DFT results

| Compound | Symmetry | System | lab value | Theory | Remark | Result |
|---|---|---|---|---|---|---|
| LiNd3CuTa(Te2O6)(SO4)4(TeO3)2 | P1 | - | - | r2SCAN+U | - | cell volume per atom 13.7 Å³ per atom |
| Nb2CoOsSn2 | I-42d, no. 122 | (111) surface plane, spin-paired calculation | - | DFT (PBEsol) | - | E_surf 2.00 J/m2 |
| manganese dioxide | Pa-3, no. 205 | - | MnO2 (Braunstein): formation enthalpy = -520 kJ/mol (298 K) | r2SCAN meta-GGA | - | enthalpy of formation -1.84 eV per atom |
| sodium niobium oxide | P-1, no. 2 | - | NaNbO3 (Pbcm): bulk modulus = 157.5 GPa (298 K) | r2SCAN meta-GGA | - | bulk modulus B 32 GPa |
| Ta18Ru7 | I4/mmm, no. 139 | - | - | r2SCAN meta-GGA | - | enthalpy of formation -0.28 eV per atom |
| nickel monosulfide | P42/m, no. 84 | (100) surface plane, spin-paired calculation | - | r2SCAN meta-GGA | - | work function 5.39 eV |
| LiMoSe2 | P-1, no. 2 | V_{Se}^0, Se-rich | - | r2SCAN+rVV10 | - | formation energy 3.21 eV |
| Sc3HfC2 | P3m1, no. 156 | - | - | r2SCAN meta-GGA | the magnetic order is undecided | max. atomic moment 0.50 Bohr magnetons; net magnetization 0.11 T; magnitude of the spin polarization at the Fermi level 4 %; min(E_non-FM) − EFM 0.0 meV per magnetic atom |
| In4AsP3 | Amm2, no. 38 | - | - | r2SCAN+rVV10 | - | shear modulus of elasticity 32 GPa; Young's modulus of elasticity 84 GPa |
| GeSeCl2 | Pna21, no. 33 | (001) surface plane | - | r2SCAN meta-GGA | - | E_surf 0.03 J/m2 |
| La2NiPtO6 | P21/c | (011) surface | - | r2SCAN meta-GGA | - | E_surf 1.40 J/m2 |
| CoGa3(BO3)4 | R32, no. 155 | - | - | r2SCAN meta-GGA | - | shear modulus of elasticity 126 GPa; Young's modulus of elasticity 318 GPa |
| Hf3TaC4 | Pm-3m, no. 221 | (100) surface plane | - | r2SCAN meta-GGA | - | r²SCAN adsorption energy E_ads of molecularly adsorbed NH3 -0.85 eV |
| RbSrCaNF2 | P3m1, no. 156 | - | - | the study of doping limits (r2SCAN, against HSE06's band edges) | - | p-type Fermi level limit above Ev 0.93 eV; n-type pinning energy below the CBM 1.13 eV; doping limit (lesser of n-type and p-type) 0.93 eV |
| CsScTeSe | P-3m1 | - | - | HSE06 hybrid DFT | - | calculated band gap 1.11 eV |
| IrGe4As3 | P1 | (111) surface | - | r2SCAN+rVV10 | may be polar | E_surf 1.31 J/m2 |